With r2SCAN meta-GGA, we obtain for HfZrC (Imma, orthorhombic) a mass density of 9.20 g/cm^3, an energy relative to competing phases of 11 meV atom⁻¹, a cohesive energy (E_coh) of 7.31 eV per atom and an electronic DOS g(EF) of 0.31 per eV per atom.

With r2SCAN meta-GGA, we obtain for BaZn(CN₂)₂ (I-42d, tetragonal) a mass density of 3.86 g/cm^3, an energy relative to competing phases of -36 meV atom⁻¹ and a cohesive energy (E_coh) of 5.32 eV per atom.

With r2SCAN meta-GGA, we obtain for Ti₆RuTe₂ (P-62m, hexagonal) a mass density of 6.66 g/cm^3, an energy relative to competing phases of 110 meV atom⁻¹, a cohesive energy (E_coh) of 4.80 eV per atom and an electronic DOS g(EF) of 0.85 per eV per atom.

Calculations on BaAuC₄ (Pmma, orthorhombic) (without spin polarization) with r2SCAN+rVV10 yield a mass density of 6.55 g/cm^3, a cohesive energy (E_coh) of 6.43 eV per atom and an electronic DOS g(EF) of 0.254 per eV per atom.